First-principles data

## YIn3Ir4O14 (space group R-3m)
GGA-PBEsol results
electronic DOS in a window of about ±0.4 eV centered on the Fermi energy: 0.529 states/eV per atom
degree of spin polarisation around EF: -4.69 %
polycrystalline shear modulus in the Voigt-Reuss-Hill approximation: 92.39 GPa
E_Hill: 240.8 GPa
frequency of the highest optical mode at Γ in the computed cell: 742.6 1/cm
maximum site-projected spin moment: 0.275 Bohr magnetons

## Ba2AgZn3 (space group Fmmm, no. 69), Au at the Ag position, 1 out of 4
LDA results
electronic DOS in a window of about ±0.4 eV centered on the Fermi energy: 0.626 states/eV per atom

## Sc8C2N3 (space group C2/m, no. 12)
r²SCAN results
remark: doubtful: the average over energy may be far from the value at the Fermi level itself, and can even change the other way
electronic DOS in a window of about ±0.4 eV centered on the Fermi energy: 0.413 states/eV per atom

## Ge4Bi3InTe10 (space group Pm, no. 6), neutral vacant Bi site (site 3 of 3), 36 atoms/cell
rMS-RPBEl results
electronic DOS in a window of about ±0.4 eV centered on the Fermi energy: 0.350 states/eV per atom

## Rh5In6 (space group Immm, no. 71), Pb at the In position (12-fold site), 8.33% Pb-doped
HISS results
electronic DOS in a window of about ±0.4 eV centered on the Fermi energy: 0.285 states/eV per atom

## Y3Rh4In7 (space group P-1), neutral In interstitial, 28-atom cell
vdW-DF-cx results
electronic DOS in a window of about ±0.4 eV centered on the Fermi energy: 0.515 states/eV per atom

## SnGe4Si (space group Pm, no. 6), Pb at the Sn position (next to 3 Ge and 1 Si), 1 out of 4
r²SCAN results
electronic DOS in a window of about ±0.4 eV centered on the Fermi energy: 0.053 states/eV per atom

## MgRh2Zn3 (space group P2_1/m, no. 11)
r²SCAN results
electronic DOS in a window of about ±0.4 eV centered on the Fermi energy: 0.366 states/eV per atom

## Cr3Ni12Zn (space group P4/mmm, no. 123), Pd at the Ni position (site 1 of 5), 8.33% Pd-doped
GGA-PBEsol results
electronic DOS in a window of about ±0.4 eV centered on the Fermi energy: 1.186 states/eV per atom
degree of spin polarisation around EF: 49.85 %
net spin magnetisation per cell: 4.636 Bohr magnetons
maximum site-projected spin moment: 2.546 Bohr magnetons

## Ti6CoSb2 (space group P-62m, no. 189)
HSE06 results
electronic DOS in a window of about ±0.4 eV centered on the Fermi energy: 0.636 states/eV per atom

## Au4In2Sb (space group P2_1/m, no. 11), neutral vacant Au site (8-fold site), 28 atoms/cell
r²SCAN results
electronic DOS in a window of about ±0.4 eV centered on the Fermi energy: 0.387 states/eV per atom

## Ta2WV3C6 (space group P-1, no. 2), Ti at the vanadium position (site 2 of 2), 1 out of 6
HSE06 results
electronic DOS in a window of about ±0.4 eV centered on the Fermi energy: 0.269 states/eV per atom

## IrPt2 (space group P-3m1), Ru substituting for Ir, 1 in 9
LDA results
electronic DOS in a window of about ±0.4 eV centered on the Fermi energy: 1.390 states/eV per atom

## BaNiSb (space group P213)
HISS results
electronic DOS in a window of about ±0.4 eV centered on the Fermi energy: 0.493 states/eV per atom

## Ti7WC6N2 (space group Pm, no. 6), Hf at the Ti position (site 1 of 7), 1 out of 14
GGA-PBEsol results
electronic DOS in a window of about ±0.4 eV centered on the Fermi energy: 0.307 states/eV per atom

## HfWN2 (space group P-6, no. 174), Mo at the W position (3-fold site), 11.1% Mo-doped
GGA-PBEsol results
electronic DOS in a window of about ±0.4 eV centered on the Fermi energy: 0.156 states/eV per atom